DFT results

When Cd1 Ge1 Li2 Se2 Te2 (space group Fmm2) is calculated with PBEsol (remark: doubtful), the harmonic mean of the directional hole effective masses is 0.688 m0.
We ran PBEsol on Al2 Ga1 In1 Sb4 (space group I-4) and found that its Vickers hardness HV from an empirical formula is 4.102 GPa, its longitudinal sound velocity vl (polycrystalline) is 4.170 km/s, its vt (polycrystal) is 2.336 km/s and its Debye temperature derived from elastic moduli is 248.4 K.